{"compound": "CeCu₂SiGe", "space_group": "I4mm, tetragonal", "system": "(100) plane strained biaxially by +1.6%, remaining dimensions unchanged", "method": "GGA-PBEsol", "net magnetization [μB per atom]": 0.08}
{"compound": "PrCuAl₃", "space_group": "I4mm, tetragonal", "system": "+0.75% [110]/[001] shear strain", "method": "GGA-PBEsol", "net magnetization [μB per atom]": 0.43}
{"compound": "NaCo₂F₇", "space_group": "C2/c, monoclinic", "method": "PBE+U", "net magnetization [μB per atom]": 0.00}
{"compound": "Nb2RuCo3", "space_group": "P63/mmc", "method": "r²SCAN", "net magnetization [μB per atom]": 0.75}
{"compound": "rocksalt MnS", "method": "LDA (VWN)", "remark": "not the ground state", "net magnetization [μB per atom]": 2.18}
{"compound": "Li₂MnTa₃O₈", "space_group": "R3m, rhombohedral", "system": "under uniaxial strain of +2% in the [0001] direction", "method": "GGA-PBEsol", "net magnetization [μB per atom]": 0.32}
{"compound": "V₂SnSiO₈", "space_group": "Imm2, orthorhombic", "system": "cell parameters taken from SnSiGe₂O₈", "method": "GGA-PBEsol", "net magnetization [μB per atom]": 0.17}
{"compound": "Fe₂Co₂Ni", "space_group": "I4mm, tetragonal", "system": "+1.2% [110]/[001] shear strain", "method": "GGA-PBEsol", "net magnetization [μB per atom]": 1.83}
{"compound": "MnFeNi₂", "space_group": "Pmmm, orthorhombic", "system": "+2% (001) biaxial strain", "method": "r²SCAN", "net magnetization [μB per atom]": 0.00}
{"compound": "CoAg", "space_group": "P4mm, tetragonal", "method": "GGA-PBEsol", "net magnetization [μB per atom]": 0.80}
{"compound": "Fe₄CoPt₅", "space_group": "P4/mmm, tetragonal", "system": "under uniaxial strain of -2.25% in the [100] direction", "method": "GGA-PBEsol", "net magnetization [μB per atom]": 1.50}
{"compound": "TaWCo₆", "space_group": "P6̄m2, hexagonal", "system": "ferromagnetic order", "method": "MS2", "net magnetization [μB per atom]": 0.36}